Simulation summary

## tetragonal BaSr2CaMg4Co4Ga8 in I4/mmm
r2SCAN+rVV10 results
remark: doubtful: it includes the strain energy of another functional's geometry
energy of mixing from BaSrMg2Co2Ga4 and SrCaMg2Co2Ga4 in the P4/mmm structure: 1.867 meV/atom